Calculated properties

Within DD-r2SCAN, a tin–vacancy defect pair (SnIn–VGa) in monoclinic InGaZnO4 (IGZO) (space group P2/m, no. 10) (cation-ordered phase, lowest-total-energy configuration at each defect charge) (remark: not checked against measurements) is found to have a ΔV_rel (q = -1, EF = EV) of 2.7 Å³ and a V_rel (q = -1, EF = CBM) of -1.0 Å³.